DFT results

Calculations on NaDyPd6O8 (Pm-3) with DFT-r2SCAN yield an average phonon frequency of 323 cm^-1, a Debye temperature from the first moment of the phonon density of states of 619 K, a largest gap in the vibrational density of states (VDOS) of 99 cm^-1, an E_ZPE of 60.0 meV per atom and a cV(298 K) of 0.334 J/g·K.
Calculations on K2MgMo2O8·2H2O (#2) with DFT-r2SCAN yield a K phonon band center of 130 cm^-1, a Mg phonon band center of 299 cm^-1, a Mo phonon band center of 292 cm^-1, an O phonon band center of 423 cm^-1 and a H phonon band center of 1684 cm^-1.